DFT results

| Compound | Space group | Case | Method | Result |
|---|---|---|---|---|
| AgY2Te | R-3m, rhombohedral | - | r2SCAN+rVV10 | net spin moment 0.00 μB per atom |
| Ni8Fe | C2/m, monoclinic | - | r2SCAN meta-GGA | net spin moment 0.96 μB per atom |
| InTa4 | R-3m, rhombohedral | - | r2SCAN meta-GGA | net spin moment 0.00 μB per atom |
| PtTi6Sb | Pm-3, cubic | - | DFT (PBEsol) | rigidity modulus 73 GPa; tensile modulus 188 GPa |
| TaAlB | Cmcm | - | r2SCAN meta-GGA | bulk modulus B_0 207 GPa |
| Sn3Te | P4/mmm | (100) surface | r2SCAN+rVV10 | work function 3.90 eV |
| Cu5K2Te5 (011) surface | Cmcm, orthorhombic | - | r2SCAN meta-GGA | E_surf 0.25 J m⁻² |
| Ni5Fe7 | P4/mmm, tetragonal | - | r2SCAN meta-GGA | formation enthalpy -0.08 eV per atom |